DFT results

- Al3Cu3Ag (R3m, #160): GGA-PBEsol density of electronic states g(E) within roughly 0.2 eV on either side of the Fermi level 0.305 states/eV per atom